Calculated properties

Compound & Space group & Functional & Result \\
\hline
In$_2$Au$_4$Pd & #65 & r²SCAN & elastic constant (C11) 146 GPa; elastic constant (C12) 104 GPa; elastic constant (C13) 111 GPa; elastic constant (C22) 151 GPa; elastic constant (C23) 96.9 GPa; elastic constant (C33) 140 GPa \\
C15H11ClLiN3O4 & P-1 & HSE06 & theoretical least direct gap 3.67 eV; theoretical band gap with spin-orbit coupling 3.61 eV \\
Y$_2$GeRuO$_8$ & #5 & r²SCAN & quadrupole coupling size (Ru) 150 MHz; highest NQR line (Ru) 44.7 MHz \\
PdCs$_2$PoO$_6$ & #164 & r²SCAN & field gradient Vzz (Cs) 5.89 ×10²¹ V/m²; field gradient's asymmetry (Cs) 0.00; quadrupole coupling size (Cs) 0.488 MHz; highest NQR line (Cs) 0.105 MHz; field gradient Vzz (Po) -13.1 ×10²¹ V/m²; field gradient's asymmetry (Po) 0.00 \\
VY$_2$CaO$_6$ & #1 & r2SCAN+U & nearest neighbours (V–O) 1.84 Å; nearest neighbours (Y–O) 2.18 Å; nearest neighbours (Ca–O) 2.22 Å \\
CsRb2MnO4 & I-42m & HSE06 & theoretical band gap 3.80 eV \\
UH₂Te & Pmmn & r²SCAN & field gradient Vzz (H) -0.53 ×10²¹ V/m²; field gradient's asymmetry (H) 0.18; quadrupole coupling size (H) 0.036 MHz; highest NQR line (H) 0.029 MHz; field gradient Vzz (Te) 8.40 ×10²¹ V/m²; field gradient's asymmetry (Te) 0.15 \\
AuNiSr$_2$ & #38 & r²SCAN & interband ε2 (3 eV) 7.3; interband ε2 (5 eV) 2.8 \\